DFT results

Crystal & Case & Theory & Remark & Reaction energy of the ligand's uptake [eV] \\
\hline
GaF$_{3}$(01$\bar{1}$2) (6-fold coordinated site) & reaction GaCl* + F* + SiCl4(g) → GaCl2* + SiFCl3(g) at a top Ga atom (originally bonded to 6 F), cell area 2.01 nm² & r²SCAN+rVV10 & not checked against measurements; a state may be metastable & -0.37 \\
(001) facet of SnF$_{4}$ & reaction Sn* + NH3(g) → Sn(NH3)* at a top Sn atom (originally bonded to 6 F), cell area 1.65 nm² & HSE06-D3(BJ)//r²SCAN+rVV10 & not checked against measurements & -1.28 \\
fluorinated monoclinic ZrO2(-111), with 18.0 F per nm² & reaction ZrH2* + F* + SiH4(g) → ZrH3* + SiH3F(g) at a top Zr atom (originally bonded to already come out onto the surface, 6.4 Å from its site, and has 6 F), in a rebuilt form of the surface, 1.33 nm² cell & ωB97M-V//r²SCAN+rVV10 & not checked against measurements; includes a rearrangement of the surface; the surface has many rebuilt forms, and lower ones may exist; the surface is metastable, as it has a lower form & 0.62 \\
glassy AlF$_{3}$ & reaction AlI2* + F* + HI(g) → AlI3* + HF(g) at a top Al atom (originally bonded to 5 F), cell area 1.39 nm² & RPBE//r²SCAN+rVV10 & not checked against measurements; a state may be metastable; one site of one small amorphous model & 1.13 \\
adsorbate-free In$_{2}$O$_{3}$(111) (bixbyite) & reaction In(OiPr)2* + iPrOH(g) → In(OiPr)3* + H* (on O) at a top In atom (originally bonded to 5 O), cell area 1.78 nm² & rev-vdW-DF2//r²SCAN+rVV10 & not checked against measurements; a state may be metastable & -0.30 \\
clean α-Al$_{2}$O$_{3}$(0001) & reaction Al(CH3COO)* + CH3COOH(g) → Al(CH3COO)2* + H* (on O) at a top Al atom (originally bonded to 3 O), cell area 1.37 nm² & r²SCAN+rVV10 & not checked against measurements & -3.70 \\
glassy HfF$_{4}$ & reaction HfI3* + F* + HI(g) → HfI4* + HF(g) at a top Hf atom (originally bonded to 6 F), cell area 1.39 nm² & HSE06-D3(BJ)//r²SCAN+rVV10 & not checked against measurements; a state may be metastable; one site of one small amorphous model & 0.79 \\
fluorine-passivated β-Ga$_{2}$O$_{3}$(010) with 11.6 fluorine atoms per nm² & reaction Ga* + F* + HCl(g) → GaCl* + HF(g) at a top Ga atom (originally bonded to 3 F and 2 O), cell area 1.37 nm² & rev-vdW-DF2//r²SCAN+rVV10 & not checked against measurements; the surface is metastable, as it has a lower form & -0.39 \\
F-covered amorphous HfO$_{2}$ (6.7 F atoms/nm²) & reaction Hf(NMe2)3* + F* + Ga(NMe2)3(g) → Hf(NMe2)4* + GaF(NMe2)2(g) at a top Hf atom (originally bonded to 5 F and 1 O), cell area 1.19 nm² & ωB97M-V//r²SCAN+rVV10 & not checked against measurements; a state may be metastable; one patch of a glass that a learned potential made; the surface is metastable, as it has a lower form & 1.66 \\
(0001) facet of LaF$_{3}$ & reaction La* + F* + CH3COOH(g) → La(CH3COO)* + HF(g) at a top La atom (originally bonded to 9 F), cell area 1.33 nm² & rev-vdW-DF2//r²SCAN+rVV10 & not checked against measurements & 0.00 \\
(100) facet of HfF$_{4}$ & reaction Hf(NMe2)3* + F* + HNMe2(g) → Hf(NMe2)4* + HF(g) at a top Hf atom (originally bonded to 6 F), cell area 1.52 nm² & RPBE//r²SCAN+rVV10 & not checked against measurements; a state may be metastable & 0.44 \\
(001) facet of CuCl$_{2}$ & reaction Cu(hfac)* + Cl* + Hhfac(g) → Cu(hfac)2* + HCl(g) at a top Cu atom (originally bonded to 4 Cl), cell area 1.67 nm² & RPBE//r²SCAN+rVV10 & not checked against measurements; a lower magnetic state may exist; its electronic state is in doubt & 0.84 \\